Calculated properties

crystal  system  functional  remark  net intrinsic atomic orbital charge of the outer-sphere water molecules [e]
[PbCl(H₂O)₃]+ in aqueous media  sawhorse geometry, spin singlet  ωB97M-V/SMD//B3LYP-D4 with 12 explicit outer waters  -  0.29
aqueous [WO(C6H4O2)(OH)2(H2O)]  octahedral, singlet, ligand bound by 2 phenolic O; ligand, in any protonation state: catecholate  ωB97M-V/SMD//B3LYP-D4 with 12 explicit outer waters  -  0.20
[SnCl₃(OH)₂(H₂O)]− in water  singlet state, octahedral geometry  ωB97M-V/SMD//B3LYP-D4 with 12 explicit outer waters  -  -0.07
[NbOF₄(OH)]²⁻(aq)  singlet state, octahedral geometry  ωB97M-V/SMD//B3LYP-D4 with 12 explicit outer waters  -  -0.41
[Hf(C₂H₃O₂)(OH)₃(H₂O)₃] in aqueous solution  capped octahedral, singlet, ligand bound by 1 carboxyl O; ligand, in any protonation state: acetate  ωB97M-V/SMD//B3LYP-D4 with 12 explicit outer waters  -  -0.11
aqueous [Ga(C7H5O2)(H2O)5]²⁺  octahedral, singlet, ligand bound by 1 carboxyl O; ligand, in any protonation state: benzoate  ωB97M-V/SMD//B3LYP-D4 with 12 explicit outer waters  -  0.79
[CrF(H₂O)₅]+ in aqueous media  quintet complex with an octahedral structure  ωB97M-V/SMD//B3LYP-D4 with 12 explicit outer waters  -  0.31
[GeF(OH)₃(H₂O)] in aqueous solution  trigonal-bipyramidal geometry, singlet state  ωB97M-V/SMD//B3LYP-D4 with 12 explicit outer waters  -  0.13
aqueous species Ti(C₆H₅O₂)(OH)(H₂O)₄²⁺  octahedral, singlet, ligand bound by 1 phenolic O, protonated at phenolic O; ligand, in any protonation state: catecholate  ωB97M-V/SMD//B3LYP-D4 with 12 explicit outer waters  -  0.69
aqueous species In(CHN₄)(H₂O)₅²⁺  octahedral, singlet, ligand bound by 1 ring N; ligand, in any protonation state: tetrazolate  ωB97M-V/SMD//B3LYP-D4 with 12 explicit outer waters  -  0.74
aqueous species Ni(NH₃)(H₂O)₅²⁺  octahedral, spin multiplicity 3  ωB97M-V/SMD//B3LYP-D4 with 12 explicit outer waters  -  0.49
[NbO(C₃H₂O₄)(OH)₂(H₂O)]− in water  octahedral, singlet, ligand bound by 2 carboxyl O; ligand, in any protonation state: malonate  ωB97M-V/SMD//B3LYP-D4 with 12 explicit outer waters  -  -0.23
aqueous [Ag(C2H4NO2)(H2O)2]  T-shaped, singlet, ligand bound by 1 amine N; ligand, in any protonation state: glycinate  ωB97M-V/SMD//B3LYP-D4 with 12 explicit outer waters  -  -0.11
[Co(SO₄)(H₂O)₅] in aqueous solution  octahedral, quartet, ligand bound by 1 sulfuryl O; ligand, in any protonation state: sulfate  ωB97M-V/SMD//B3LYP-D4 with 12 explicit outer waters  -  0.03
[GeF₄]²⁻(aq)  sawhorse geometry, spin singlet  ωB97M-V/SMD//B3LYP-D4 with 12 explicit outer waters  -  -0.50
[PtCl(OH)₄(H₂O)]− in water  singlet state, octahedral geometry  ωB97M-V/SMD//B3LYP-D4 with 12 explicit outer waters  -  -0.44
[SbF₂(OH)(H₂O)₂] in aqueous solution  square pyramidal, singlet  ωB97M-V/SMD//B3LYP-D4 with 12 explicit outer waters  a structure keeps a stray imaginary mode  0.11
aqueous [VF2(H2O)4]⁺  octahedral, triplet  ωB97M-V/SMD//B3LYP-D4 with 12 explicit outer waters  -  0.51
[Ge(C₂H₄NO₂)(OH)₃(H₂O)] in aqueous solution  octahedral, singlet, ligand bound by 1 amine N and 1 carboxyl O; ligand, in any protonation state: glycinate  ωB97M-V/SMD//B3LYP-D4 with 12 explicit outer waters  -  -0.15
[Sc(HO₂)(OH)(H₂O)₄]+ in aqueous media  pentagonal bipyramidal, singlet, ligand bound by 1 O and 1 OH, protonated at coordinated O; ligand, in any protonation state: peroxide  ωB97M-V/SMD//B3LYP-D4 with 12 explicit outer waters  -  0.34
[CuBr(H₂O)₃] in aqueous solution  tetrahedral configuration, multiplicity 1  ωB97M-V/SMD//B3LYP-D4 with 12 explicit outer waters  -  0.07
aqueous [MoO2(C3H3O4)(OH)(H2O)]  octahedral, singlet, ligand bound by 2 carboxyl O, protonated at carboxyl O; ligand, in any protonation state: malonate  ωB97M-V/SMD//B3LYP-D4 with 12 explicit outer waters  -  0.20
[Ni(C₆H₈N₃O₂)(H₂O)₃]+ in aqueous media  octahedral, triplet, ligand bound by 1 amine N, 1 carboxyl O and 1 ring N, protonated at ring N; ligand, in any protonation state: L-histidinate  ωB97M-V/SMD//B3LYP-D4 with 12 explicit outer waters  -  0.09
[FeCl₂(H₂O)₄]+ in aqueous media  sextet state, octahedral geometry  ωB97M-V/SMD//B3LYP-D4 with 12 explicit outer waters  -  0.49
[Sn(C₃H₄N₂)(OH)(H₂O)]+ in aqueous media  trigonal pyramidal, singlet, ligand bound by 1 ring N, protonated at ring N; ligand, in any protonation state: imidazole  ωB97M-V/SMD//B3LYP-D4 with 12 explicit outer waters  -  0.12
[Al(C₂O₄)₂(H₂O)₂]− in water  octahedral, singlet, ligand bound by 4 carboxyl O; ligand, in any protonation state: oxalate  ωB97M-V/SMD//B3LYP-D4 with 12 explicit outer waters  -  -0.02
aqueous species Fe(NH₃)₂(H₂O)₄³⁺  sextet state, octahedral geometry  ωB97M-V/SMD//B3LYP-D4 with 12 explicit outer waters  -  0.72
aqueous [Ga(H3SiO4)(OH)(H2O)4]⁺  octahedral, singlet, ligand bound by 1 O, protonated at O ×3; ligand, in any protonation state: silicate  ωB97M-V/SMD//B3LYP-D4 with 12 explicit outer waters  -  0.49
aqueous species CeCl(H₂O)₇²⁺  dodecahedral, doublet  ωB97M-V/SMD//B3LYP-D4 with 12 explicit outer waters  -  0.54
aqueous [Ce(C2O4)2(H2O)4]⁻  dodecahedral, doublet, ligand bound by 4 carboxyl O; ligand, in any protonation state: oxalate  ωB97M-V/SMD//B3LYP-D4 with 12 explicit outer waters  -  -0.17
[NbF₆(H₂O)]− in water  capped trigonal prismatic, singlet  ωB97M-V/SMD//B3LYP-D4 with 12 explicit outer waters  -  -0.02
[In(C₃H₂O₄)₂(H₂O)₂]− in water  octahedral, singlet, ligand bound by 4 carboxyl O; ligand, in any protonation state: malonate  ωB97M-V/SMD//B3LYP-D4 with 12 explicit outer waters  -  -0.08